Computed values

monoclinic InGa₃Se₅ (C2), (101)-oriented surface | r2SCAN+rVV10 | surface energy: 0.3 J/m²
monoclinic LiZr₄Zn₇ (P2/m) | r2SCAN meta-GGA | density: 6.90 g/cm³ | energy above competing phases: 24 meV/atom | cohesive energy: 3.20 eV/atom | states at Fermi level: 0.36 per eV per atom
triclinic Ca₁₆NdCu₃₁O₆₄ (P-1) | r2SCAN+U | volume: 11 Å³ per atom
Ag8Al6RhHfF32 (P-1), (100) surface | r2SCAN meta-GGA (remark: perhaps lowered by a distortion) | surface energy: 0.5 J/m²